First-principles data

DFT (LDA) run on Ir₆BeGa₄Al (P4mm) finished: volume = 13 Å³ per atom
DFT-r2SCAN run on CuMg₂InS₄ (I-42m) finished: volume = 22 Å³ per atom
DFT (LDA) run on ThHf₇C₈ (Fm-3m) finished: volume = 13 Å³ per atom
DFT-r2SCAN run on Mg2HgCdS4 (I-42m) finished: volume = 24 Å³ per atom